Relaxed structures from a DFT study of a free-standing (0001) film of 6 cation layers cut from wurtzite (P63mc) AlN; 2×2 cell, with 1 × (OH⁻ added on the positive face and H⁺ added on the negative face) per 33 Å² cell

They can include metastable forms, forms that only their symmetry keeps from distorting, and reference structures, such as a clean host or a free molecule. Many lattices were held, and may come from another functional. Learned potentials proposed many of the starting structures, and made any amorphous part.

A film (24 Al, 2 H, 24 N and 1 O atoms), relaxed in r2SCAN+rVV10:
51
Lattice="6.2034 0 0 3.1017 5.3723 0 0 0 30" pbc="T T F"
H 4.647 0.898 7.009
N 4.651 0.891 8.033
N 3.099 3.578 8.334
N 6.202 3.578 8.291
N 1.549 0.893 8.473
Al 4.654 4.458 8.55
Al 3.095 1.805 8.583
Al 6.208 1.81 8.577
Al 7.748 4.447 8.565
N 3.155 1.767 10.6
N 6.145 1.772 10.587
N 4.655 4.454 10.6
N 7.748 4.523 10.562
Al 1.547 0.882 10.686
Al 3.101 3.583 10.821
Al 6.201 3.581 10.854
Al 4.653 0.884 11.056
N 1.546 0.887 12.85
N 3.095 3.583 12.855
N 6.205 3.58 12.863
N 4.651 0.888 13.101
Al 3.03 1.82 13.208
Al 6.271 1.819 13.232
Al 4.648 4.479 13.22
Al 7.753 4.396 13.277
Al 4.646 0.903 15.112
N 4.648 4.473 15.195
N 3.083 1.8 15.317
N 6.212 1.8 15.316
N 7.75 4.463 15.316
Al 1.547 0.859 15.696
Al 3.13 3.598 15.709
Al 6.167 3.598 15.71
N 1.547 0.843 17.667
N 3.141 3.606 17.671
N 6.157 3.606 17.671
O 4.65 0.893 17.94
Al 3.044 1.819 18.084
Al 6.255 1.82 18.086
Al 7.751 4.414 18.093
Al 4.648 4.477 18.338
N 3.097 1.79 20.003
N 6.2 1.79 20.004
N 7.75 4.477 20.008
Al 4.648 0.896 20.061
N 4.648 4.476 20.51
Al 1.547 1.065 20.781
Al 2.949 3.494 20.782
Al 6.347 3.495 20.782
N 7.75 2.684 21.978
H 7.751 2.683 22.991

A film (24 Al, 2 H, 24 N and 1 O atoms), relaxed in r2SCAN+rVV10:
51
Lattice="6.2034 0 0 3.1017 5.3723 0 0 0 30.6" pbc="T T F"
H 3.096 3.573 7.01
N 3.082 3.565 8.033
N 1.518 0.868 8.144
Al 6.205 1.787 8.119
N 6.167 3.559 8.144
N 4.656 0.892 8.468
Al 3.011 1.765 8.577
Al 7.691 4.404 8.577
Al 4.664 4.478 8.579
Al 4.687 0.91 10.4
N 4.618 4.452 10.549
N 3.075 1.816 10.566
N 7.767 4.433 10.566
N 6.167 1.765 11.033
Al 1.586 0.853 11.069
Al 6.189 3.625 11.068
Al 3.097 3.574 11.158
Al 6.141 1.75 12.92
N 1.564 0.854 13.097
N 3.099 3.574 13.092
N 6.178 3.606 13.097
N 4.666 0.898 13.584
Al 3.036 1.803 13.645
Al 7.736 4.406 13.645
Al 4.642 4.466 13.679
Al 4.691 0.912 15.468
N 3.061 1.809 15.628
N 7.755 4.424 15.628
N 4.635 4.461 15.67
Al 1.593 0.882 16.203
N 6.144 1.751 16.184
Al 3.071 3.558 16.225
Al 6.217 3.616 16.203
Al 6.152 1.755 18.084
N 1.61 0.898 18.182
N 3.082 3.563 18.194
N 6.24 3.622 18.182
Al 4.664 4.477 18.56
N 4.703 0.918 18.868
Al 3.058 1.808 18.864
Al 7.753 4.42 18.865
O 4.65 4.469 20.344
Al 4.746 0.943 20.799
N 3.069 1.819 20.951
N 7.768 4.425 20.951
Al 1.548 0.781 21.449
N 6.226 1.798 21.438
Al 6.108 3.627 21.449
Al 3.247 3.659 21.368
N 4.681 4.487 22.574
H 4.67 4.481 23.59
